Task: estimate the r2SCAN+rVV10 result for ScSiS3 (R-3).
Answer: magnetic moment 0.00 μB/atom

Task: estimate the DFT-r2SCAN result for Sn6Mn6Sc (P6/mmm).
Answer: formation energy -0.15 eV/atom

Q: What does DFT-r2SCAN give for Th2C (P-3m1)?
A: The formation energy is -0.27 eV/atom.

Q: What does DFT-r2SCAN give for the (113) surface of TaPt5Si (P4/mmm)?
A: The work function is 5.18 eV.

Task: estimate the DFT-r2SCAN result for Nb3Sc6C8 (P-1).
Answer: shear modulus 136 GPa and Young's modulus 325 GPa

Q: What does r2SCAN with the RPA's correction give for a neutral vacancy on the Cd sublattice (V_{Cd}) in chalcopyrite CdSiAs2 (I-42d)?
A: The energy of a vacancy of the least electronegative element with the RPA's correction is 2.42 eV.

Task: estimate the DFT-r2SCAN result for Ir2Ba3O9 (P-3m1).
Answer: formation energy -1.89 eV/atom

Q: What does r2SCAN+rVV10 give for a (010)-oriented surface of PtK2Te2 (Immm)?
A: The surface energy is 0.45 J/m2.

Task: estimate the DFT-r2SCAN result for Al13Zr5Ge2 (Immm).
Answer: shear modulus 93 GPa and Young's modulus 218 GPa

Q: What does the study of adsorption in BEEF-vdW (on RPBE's structures) give for a (100)-oriented surface of Bi2Ir (Pa-3) (slab: large)?
A: The spread of the adsorption energy of H over BEEF-vdW's ensemble is 0.09 eV, the spread of the adsorption energy of S over BEEF-vdW's ensemble is 0.13 eV and the spread of the adsorption energy of H less that of S over BEEF-vdW's ensemble is 0.11 eV.

Task: estimate the DFT-r2SCAN result for a (112)-oriented surface of perovskite TiCaO3 (Pnma).
Answer: surface energy 1.17 J/m2

Task: estimate the DFT-r2SCAN result for Ga3Co8Ta3TiSi (Pm-3m).
Answer: magnetic moment 0.50 μB/atom